* amorphous SiO2 with a surface OH density of 4.1 nm⁻², band of the N-C stretch of CH3 bonded to N (mixed with the C-C stretch of CH3 bonded to C; the lower in wavenumber of 2 such; one mode per cell) at the reacting site before the step (O)2Hf(NEtMe)2* + H2O → (O)2Hf(NEtMe)(OH)* + HNEtMe (earlier: Hf(NEtMe)4 binds at O-H and loses NEtMe as HNEtMe, then the grafted group loses NEtMe as HNEtMe to another O-H), 1.5 nm² surface cell: r2SCAN+rVV10 (remark: not checked against measurements; one small patch, and a learned potential made the glass) IIR per cell (E ⊥ surface) 2.7 km/mol